{"compound": "indium gallium oxide (amorphous, 2 In per 1 Ga)", "system": "In atom (bonded to 6 O; 2.67 Å from the defect) at interstitial H (charge -1; as a hydroxyl; nearest metals Ga at 2.6 Å, In at 2.7 Å, In at 2.7 Å, In at 2.8 Å and Ga at 3.0 Å)", "method": "DFT (r2SCAN)", "remark": "such values missed their lab check, which had only other elements; a learned potential made the glass; it may ionize in a larger cell; metals trap two of the electrons, and in HSE06 such forms are almost never as stable as charge +1", "¹¹⁵In C_Q [MHz]": -193, "asymmetry parameter η of the electric field gradient tensor": 0.58}